r²SCAN+rVV10 with HSE06 band edges predicts that F incorporated on the Se sublattice (FSe) in CsTeSe3 (P21/c) (crystallographic site 4e, x/a = 0.12, y/b = 0.6, z/c = 0.47) (remark: further charges may be stable) has a no. of unpaired electrons for defect charge 0 of 1 and a no. of unpaired electrons for defect charge -1 of 0.00.